Calculated properties

Crystal, Case, Method, Remark, Upper-limit estimate of log10(k∞ / s⁻¹) at T = 200 °C, Upper-limit estimate of log10(k∞ / s⁻¹) at T = 300 °C, Upper-limit estimate of log10(k∞ / s⁻¹) at T = 400 °C
gas-phase reaction SeMe(NH2) → SeMe + NH2, -, a collision-limit estimate on ωB97M-V//PBE0-D3(BJ), not checked against measurements, -8.4, -3.9, -0.7
gas-phase reaction ReCp(CO)2(py) → ReCp(CO)(py) + CO, py: pyridine, a collision-limit estimate on CCSD(T)//PBE0-D3(BJ), not checked against measurements; a ground state's spin is unsure, -10.6, -5.6, -2.0
gas-phase reaction MgCp(OH) → MgCp + OH, -, a collision-limit estimate on r2SCAN-D4//PBE0-D3(BJ), not checked against measurements, -31.8, -23.4, -17.5
gas-phase reaction ReF4 → ReF3 + F, -, a collision-limit estimate on ωB97M-V//PBE0-D3(BJ), not checked against measurements, -32.4, -23.8, -17.8
gas-phase reaction SrMe2 → SrMe + Me, -, a collision-limit estimate on ωB97M-V//PBE0-D3(BJ), not checked against measurements, -6.3, -2.4, 0.4
gas-phase reaction GaMe2Ph → GaMe2 + Ph, -, a collision-limit estimate on ωB97M(2)//PBE0-D3(BJ), not checked against measurements, -22.0, -14.8, -9.7
gas-phase reaction GeH3Br → GeH3 + Br, -, a collision-limit estimate on PBE0-D3(BJ), not checked against measurements, -21.0, -14.5, -9.9
gas-phase reaction Sr(iPr-fmd)2 → Sr(iPr-fmd) + iPr-fmd, "iPr-fmd: N,N'-diisopropylformamidinato", a collision-limit estimate on ωB97M-V//PBE0-D3(BJ), not checked against measurements, -26.5, -18.2, -12.4